Calculated properties

| Formula | Symmetry | Method | Magnetic moment [μ_B/atom] |
|---|---|---|---|
| ordered Zr$_{0.5}$Ti$_{0.5}$Co | Fm$\bar{3}$m | DFT (r2SCAN) | 0.46 |
| BaPu4S8 | C2/m | r²SCAN+rVV10 | 1.38 |
| GdBiOSe2 | P4/nmm | r²SCAN+rVV10 | 0.00 |
| Rb$_{4}$CoO$_{4}$ | P4$_{2}$/nmc | r²SCAN+U | 0.00 |
| La2Co2AlC | Immm | DFT (r2SCAN) | 0.00 |
| Y$_{5}$Pt$_{2}$Ag | I4/mcm | DFT (r2SCAN) | 0.09 |
| Cs$_{2}$Ce$_{2}$YS$_{6}$ | C2/m | r²SCAN+rVV10 | 0.09 |
| CoPt$_{4}$ | I4/mmm | DFT (r2SCAN) | 0.67 |